Computed values

compound & case & theory & remark & result \\
\hline
Si-terminated HfSi(210) (axes b < c < a) step Hf(CH$_{3}$)* + H* → Hf* + CH$_{4}$* & - & harmonic transition-state theory on RPBE//rev-vdW-DF2 & the saddle is only one stage's, and another may be higher; DFT didn't follow the whole path & log10 of the backward rate constant in s⁻¹ (300 °C, per site at unit coverages) 11.1 \\
bond scission SiH$_{2}$Cl$_{2}$* → SiHCl$_{2}$* + H* on Ru/Si-terminated CsCl-structure RuSi(110) bearing 3.1 coadsorbed PF$_{3}$ per nm² & 0.97 nm² cell & harmonic transition-state theory on r2SCAN+rVV10//rev-vdW-DF2 & the same calculation in rev-vdW-DF2 missed its lab check on clean surfaces' barriers & log10 of the backward rate constant in s⁻¹ (300 °C, per site at unit coverages) 9.4; log10 of the reaction probability per collision from the gas (300 °C, if the layer doesn't block it) 0.0 \\
reaction AlH3(N(CH3)3)* → AlH2(N(CH3)3)* + H* on Al/Cu-terminated θ-CuAl2(101) & - & harmonic transition-state theory on optB88-vdW//rev-vdW-DF2 & the same calculation in rev-vdW-DF2 missed its lab check on barriers; the path may not begin at the reactant's pose; it probably has a faster way to split & log10 of the backward rate constant in s⁻¹ (300 °C, per site at unit coverages) 8.9; log10 of the reaction probability per collision from the gas (300 °C) 0.0 \\
reaction Ti(NH3)CpCl* → Ti(NH3)(Cp)* + Cl* on N/Ti-terminated TiN(100) & - & harmonic transition-state theory on rev-vdW-DF2 & this method missed its lab check on barriers; a lower minimum than the products' lies just after the saddle & log10 of the backward rate constant in s⁻¹ (300 °C, per site at unit coverages) 12.7 \\
elementary step SiH$_{2}$Cl$_{2}$* → SiHCl$_{2}$* + H* on the Co/Si-terminated CoSi(100) surface precovered by 2.6 acac nm⁻² & 1.56 nm² cell, acac: acetylacetonate & harmonic transition-state theory on rev-vdW-DF2 & this method missed its lab check on clean surfaces' barriers & log10 of the backward rate constant in s⁻¹ (300 °C, per site at unit coverages) 4.6 \\
the reaction CpH* → (Cp)* + H* on Ni-terminated δ-Ni2Si(100) (axes b < a < c) precovered with 15.3 Si per nm² & 1.05 nm² cell & harmonic transition-state theory on optB88-vdW//rev-vdW-DF2 & the same calculation in rev-vdW-DF2 missed its lab check on clean surfaces' barriers; the surface itself rearranges & log10 of the backward rate constant in s⁻¹ (300 °C, per site at unit coverages) 3.8 \\
reaction TiCpCl3* + H* → TiCpCl2* + HCl* on Si/Ti-terminated Ti5Si3(0001) & - & harmonic transition-state theory on optB88-vdW//rev-vdW-DF2 & the same calculation in rev-vdW-DF2 missed its lab check on barriers; the program warned about an electronic state; an adsorbate's ring lies on the surface, and has nearly left its metal; the path's real top is probably higher; only an estimate, as no saddle converged & log10 of the backward rate constant in s⁻¹ (300 °C, per site at unit coverages) 7.9 \\
reaction Ir(EtCp)(cod)* + O* → Ir(cyclo[C(CH2CH2)CHCHCHCH])(cod)* + OH* on Ir(100) & cod: 1,5-cyclooctadiene & harmonic transition-state theory on r2SCAN+rVV10//rev-vdW-DF2 & the same calculation in rev-vdW-DF2 missed its lab check on barriers; an adsorbate's ring lies on the surface, and has nearly left its metal; a lower path, on which other bonds change too, may exist & log10 of the backward rate constant in s⁻¹ (300 °C, per site at unit coverages) -25.7 \\
splitting of surface-bound NiCl$_{2}$ into adsorbed NiCl and one chlorine adatom on the silicon-terminated (111) face of NiSi$_{2}$ precovered with 6.1 iodine atoms per square nanometer & 1.15 nm² cell & harmonic transition-state theory on r2SCAN+rVV10//rev-vdW-DF2 & the same calculation in rev-vdW-DF2 missed its lab check on clean surfaces' barriers; an adsorbed state may be short-lived; further bonds break past the saddle & log10 of the backward rate constant in s⁻¹ (300 °C, per site at unit coverages) 8.8 \\
decomposition of adsorbed Co(cyclo[CCHCHCHCH])(CO)$_{2}$ to adsorbed Co(CO)$_{2}$ and adsorbed cyclo[CCHCHCHCH] on the Al/Co termination of CoAl(110) & - & harmonic transition-state theory on optB88-vdW//rev-vdW-DF2 & the same calculation in rev-vdW-DF2 missed its lab check on barriers; a ligand is bound by another atom than usual; no saddle, and the path may rise further & log10 of the backward rate constant in s⁻¹ (300 °C, per site at unit coverages) 6.4 \\
the reaction Ru(C2H5)Cp(CO)2* + O* → Ru(C2H5)Cp(CO)* + CO2* on Ru(10-11) & - & harmonic transition-state theory on r2SCAN+rVV10//rev-vdW-DF2 & the same calculation in rev-vdW-DF2 missed its lab check on barriers; a bond is so stretched that an adsorbate may be little more than its pieces; the saddle is only one stage's, and another may be higher; the barrier may be far too high, as the path may not begin at the reactant's lowest pose; DFT didn't follow the whole path & log10 of the backward rate constant in s⁻¹ (300 °C, per site at unit coverages) -4.7 \\
reaction HfCp2N* → HfCpN* + (Cp)* on Hf/N-terminated HfN(100) & - & harmonic transition-state theory on rev-vdW-DF2 & this method missed its lab check on barriers & log10 of the backward rate constant in s⁻¹ (300 °C, per site at unit coverages) 9.3 \\
reaction Al(C2H5)2* + ZrCpCl3* → Al(C2H5)2Cl* + ZrCpCl2* on Al-terminated D023-ZrAl3(110) & - & harmonic transition-state theory on RPBE//rev-vdW-DF2 & a reactant or product has no intact minimum; further bonds break past the saddle & log10 of the backward rate constant in s⁻¹ (300 °C, per site at unit coverages) 4.2 \\
reaction Al(C2H5)* + H* → Al* + C2H6* on Al/Cu-terminated η2-CuAl(001) (axes b < c < a) & - & harmonic transition-state theory on r2SCAN+rVV10//rev-vdW-DF2 & the same calculation in rev-vdW-DF2 missed its lab check on barriers & log10 of the backward rate constant in s⁻¹ (300 °C, per site at unit coverages) 0.9 \\
decomposition of surface-bound Mo(PF$_{3}$)$_{2}$ to surface-bound Mo(PF$_{3}$) and PF$_{3}$ on silicon-terminated Mo$_{5}$Si$_{3}$(110) & - & harmonic transition-state theory on rev-vdW-DF2 & this method missed its lab check on barriers; a ligand is bound by another atom than usual; an earlier saddle may be higher & log10 of the backward rate constant in s⁻¹ (300 °C, per site at unit coverages) 0.4 \\
the reaction NiCl2* → NiCl* + Cl* on Ni/Si-terminated NiSi(111) precovered with 7.8 Ni per nm² & 1.16 nm² cell & harmonic transition-state theory on r2SCAN+rVV10//rev-vdW-DF2 & the same calculation in rev-vdW-DF2 missed its lab check on clean surfaces' barriers; the barrier may be too high, as the path starts above the reactants' lowest state; the saddle has no imaginary mode on a rigid slab & log10 of the backward rate constant in s⁻¹ (300 °C, per site at unit coverages) 8.0; log10 of the reaction probability per collision from the gas (300 °C) 0.0 \\
Si$_{3}$H$_{8}$(ads) → SiH$_{3}$SiH$_{2}$(ads) + SiH$_{3}$(ads) on CoSi$_{2}$(111) (Si termination, Cl precoverage 9.0 nm⁻²) & 1.12 nm² cell & harmonic transition-state theory on RPBE//rev-vdW-DF2 & the layer rearranges into a higher form than its reference, and a lower one may exist; an adsorbed state may be short-lived; the surface itself rearranges; may include a further rebuilding of the surface; only an estimate, as no saddle converged & log10 of the backward rate constant in s⁻¹ (300 °C, per site at unit coverages) 13.1 \\
Al(iPr-amd)(C$_{2}$H$_{5}$)$_{2}$* → Al(C$_{2}$H$_{5}$)$_{2}$* + iPr-amd* on Ni$_{2}$Al$_{3}$(10$\bar{1}$1) (Al-terminated) & iPr-amd: N,N'-diisopropylacetamidinate & harmonic transition-state theory on RPBE//rev-vdW-DF2 & no saddle was found on the path & log10 of the backward rate constant in s⁻¹ (300 °C, per site at unit coverages) -2.1; log10 of the reaction probability per collision from the gas (300 °C) -18.1 \\
reaction Rh(Cp)* + O* → Rh(cyclo[CCHCHCHCH])* + OH* on Rh(100) & - & harmonic transition-state theory on optB88-vdW//rev-vdW-DF2 & the same calculation in rev-vdW-DF2 missed its lab check on barriers; an adsorbate's ring lies on the surface, and has nearly left its metal & log10 of the backward rate constant in s⁻¹ (300 °C, per site at unit coverages) 0.4 \\
Langmuir–Hinshelwood step Si$_{2}$H$_{6}$* + Br* → SiH$_{3}$SiH$_{2}$* + HBr* on Br-precovered (7.9 Br per nm²), Si-terminated TaSi$_{2}$(10$\bar{1}$2) & 1.53 nm² cell & harmonic transition-state theory on RPBE//rev-vdW-DF2 & the surface itself rearranges; an adsorbed state may be short-lived; the layer has a lower arrangement that the search missed; the barrier may be too high, as the path starts above the reactants' lowest state; the layer rearranges into a higher form than its reference, and a lower one may exist; may include a further rebuilding of the surface & log10 of the backward rate constant in s⁻¹ (300 °C, per site at unit coverages) -2.2 \\
the reaction Ni(CH2CHCH2)* → Ni(CH2CHCH)* + H* on Al/Ni-terminated NiAl(110) precovered with 6.4 Al(CH3) per nm² & 0.94 nm² cell & harmonic transition-state theory on RPBE//rev-vdW-DF2 & the layer rearranges into a higher form than its reference, and a lower one may exist; an adsorbed state may be short-lived & log10 of the backward rate constant in s⁻¹ (300 °C, per site at unit coverages) 11.2 \\
reaction Al(Cp)* → Al* + (Cp)* on Al/Ru-terminated RuAl(110) & - & harmonic transition-state theory on rev-vdW-DF2 & this method missed its lab check on barriers & log10 of the backward rate constant in s⁻¹ (300 °C, per site at unit coverages) 7.7; log10 of the reaction probability per collision from the gas (300 °C) 0.0 \\
the reaction H2* → 2 H* on Mo(110) precovered with 3.6 PF3 per nm² & 1.12 nm² cell & harmonic transition-state theory on optB88-vdW//rev-vdW-DF2 & the same calculation in rev-vdW-DF2 missed its lab check on clean surfaces' barriers & log10 of the backward rate constant in s⁻¹ (300 °C, per site at unit coverages) 5.3 \\
reaction TaH2(NH2)Cp2* → TaH2Cp2* + NH2* on N-terminated ε-TaN(10-11) & - & harmonic transition-state theory on rev-vdW-DF2 & this method missed its lab check on barriers; an adsorbate's ring lies on the surface, and has nearly left its metal; the barrier may be too low, as DFT didn't follow the whole path & log10 of the backward rate constant in s⁻¹ (300 °C, per site at unit coverages) -6.3 \\
the reaction Mo(NH3)(PF3)4* → Mo(PF3)4* + NH3* on Mo/N-terminated β-Mo2N(001) & - & harmonic transition-state theory on RPBE//rev-vdW-DF2 & the program warned about an electronic state; further bonds break past the saddle & log10 of the backward rate constant in s⁻¹ (300 °C, per site at unit coverages) -6.3 \\
the reaction TiBr4* + H* → TiBr3* + HBr* on Si/Ti-terminated C54-TiSi2(131) (axes a < b < c) & - & harmonic transition-state theory on optB88-vdW//rev-vdW-DF2 & the same calculation in rev-vdW-DF2 missed its lab check on barriers; the path's real top is probably higher; probably too high; only an estimate, as no saddle converged & log10 of the backward rate constant in s⁻¹ (300 °C, per site at unit coverages) 9.0 \\
*Si$_{3}$H$_{8}$ + *I → *SiH$_{3}$SiH$_{2}$SiH$_{2}$ + *HI on MoSi$_{2}$(10$\bar{1}$1) (hexagonal, Si-terminated) & - & harmonic transition-state theory on rev-vdW-DF2 & this method missed its lab check on barriers; a bond is so stretched that an adsorbate may be little more than its pieces; the surface itself rearranges; the barrier may be too low, as DFT didn't follow the whole path & log10 of the backward rate constant in s⁻¹ (300 °C, per site at unit coverages) 5.4 \\
Al(CH$_{3}$)$_{3}$Cl(ads) → Al(CH$_{3}$)$_{2}$Cl(ads) + CH$_{3}$(ads) on W(110) & - & harmonic transition-state theory on RPBE//rev-vdW-DF2 & - & log10 of the backward rate constant in s⁻¹ (300 °C, per site at unit coverages) 8.5 \\
reaction Co(EtCp)2* + O* → Co(cyclo[C(CHCH3)CHCHCHCH])(EtCp)* + OH* on Co(0001) & - & harmonic transition-state theory on rev-vdW-DF2 & this method missed its lab check on barriers; an adsorbate's ring lies on the surface, and has nearly left its metal; no saddle, and the path may rise further & log10 of the backward rate constant in s⁻¹ (300 °C, per site at unit coverages) -2.0 \\